First-principles data

| crystal | system | functional | remark | E_onset (O K-edge, σ = 0.25 Mb) [eV] | O K-edge XAS centroid (528–548 eV) [eV] | O K-edge XANES peak energy (peak 1 of 3) [eV] | energy of the 2nd of 3 maxima in the oxygen K-edge X-ray absorption spectrum [eV] | O K-edge absorption peak energy (3rd of 3 peaks) [eV] |
|---|---|---|---|---|---|---|---|---|
| amorphous InGaZnO4 (cooled at 3 K/ps) | O atom (neighbours Ga at 1.79 Å (which has 3 O), In at 2.14 Å (5 O), In at 2.25 Å (6 O); 1.99 Å from the defect) at an O vacancy (charge +2; the missing O was bonded to 1 In and 2 Ga; nearest metals Ga at 2.2 Å, In at 2.5 Å, Ga at 2.7 Å, Ga at 3.2 Å and In at 3.7 Å), 1 eV broadening, energy scale calibrated to ZnO's measured peak | LAK with a full core hole on r2SCAN geometries | such values missed their lab check; a learned potential made the glass; includes a lasting rearrangement of the glass | 531.32 | 538.07 | 533.0 | 537.9 | 544.9 |